orthorhombic HfO$_{2}$ (space group #29), aluminum-aluminum pair (Al$_{Hf}$–Al$_{Hf}$), charge -1, spin 1/2, about C1 symmetry, nucleus: Hf with 7 O at 2.05 to 2.33 Å, 3.48 Å from the atom with the most spin | DD-PBE0 on HSE06 geometries (remark: this charge is never the stable one; the electron may be partly the host's own; the isotropic part lacks core polarization) | isotropic ¹⁷⁷Hf hyperfine coupling a -5.17 MHz | axial ¹⁷⁷Hf hyperfine coupling b (A∥ = a + 2b) 0.27 MHz